Computed values

1. ordered TiCl₁.₅Br₁.₅ (space group P6̄2m, #189), neutral Ti vacancy, 24-atom cell: MGGAC theoretical max. energy gap near EF 1.039 eV, theoretical HOMO-LUMO gap 0.875 eV
2. FeLiMgO₃ (space group C2, #5): r2SCAN+rVV10 maximum spin magnetic moment on a single atom 3.993 μ_B
3. Co₃Ir₂ (space group P6̄m2, #187), Ni-for-Ir substitution (site 1 of 2), 25% Ni: DFT (PBEsol) lattice parameter a 2.601 Å, lattice constant c 20.14 Å, average distance from the impurity site to the 12 nearest atoms 2.522 Å, ΔV_atom/V_atom -2.843 %
4. Co₃Ni₃Pd₂ (space group R3m, #160): PET-OMat-S (machine-learned potential) K0 185 GPa